First-principles data

crystal; case; functional; remark; calculated mean energy of the lowest I p level in the gap (above the valence band edge) [eV]; calculated bottom of the lowest I p level in the gap (above the valence band edge) [eV]; calculated top of the lowest I p level in the gap (above the valence band edge) [eV]; filling of the lowest I p level in the gap [%]; share on I of the lowest I p level in the gap [%]
In2O3 (Ia-3) with I on 4.17% of the O sites (1.9×10²¹ cm⁻³); periodic array of neutral dopants, at the undoped r2SCAN lattice, no spin-orbit coupling; HSE06 on r2SCAN geometries; not checked against measurements; 0.31; 0.26; 0.35; 100; 28